Computed values

rhombohedral Pb2ZrTiO6 (lead zirconium titanium oxide) [R3m], Pd replacing Pb, on the 3a site with 9 O neighbours at a mean 2.77 Å
functional: r²SCAN with HSE06 band edges
remark: a lower state may be missing; a further charge may be stable
upper limit of the stable charge-state range: 1 e
lowest value of q among the stable charge states: -2 e

zinc-blende AlP [F-43m], Pb replacing Al
functional: DD-RSH-CAM
remark: a lower state may be missing; a further charge may be stable; this method missed its lab check
upper limit of the stable charge-state range: 1 e

orthorhombic Ta3N5, P replacing N, on the 8f site with 4 Ta neighbours at a mean 2.12 Å
functional: DD-RSH-CAM
remark: a further charge may be stable
upper limit of the stable charge-state range: 6 e
lowest value of q among the stable charge states: 0.00 e

GaAl7N8 [Cm], interstitial Pt, an ordered alloy
functional: HSE06
remark: a further charge may be stable; a lower state may be missing; this method missed its lab check
upper limit of the stable charge-state range: 4 e
lowest value of q among the stable charge states: -2 e